| Compound | Symmetry | System | Theory | Result |
|---|---|---|---|---|
| AuSb | Fm-3m | - | HSE06 | volume 23.0 Å³/atom |
| cubic CaMgZnAl | F-43m, No. 216 | at 1.5 GPa | r2SCAN | cell parameter a 6.891 Å; volumetric mass density 3.182 g/cc; average nearest-neighbor distance ⟨d_NN⟩ 2.984 Å; smallest first-neighbour distance of zinc 2.984 Å; maximum first-shell bond length around zinc 2.984 Å; dilatation ΔV/V -3.013 % |
| cubic IrPdCuGa | F-43m, No. 216 | - | PET-OMAD-S (machine-learned potential) | longitudinal wave speed c_L in a polycrystal 4.512 km/s; polycrystalline transverse sound velocity 2.084 km/s; Debye temperature Θ_D from the average sound velocity 295.1 K |
| Co4AlIn2Ge | Pmmm | - | PBEsol | ΔE_mix vs. Pmmm Co4Al3Ge and Pmmm Co4In3Ge 81.95 meV atom⁻¹; Poisson's ratio (Voigt–Reuss–Hill average) 0.305; longitudinal wave speed c_L in a polycrystal 5.405 km/s; polycrystalline transverse sound velocity 2.862 km/s; Debye temperature Θ_D from the average sound velocity 403.2 K |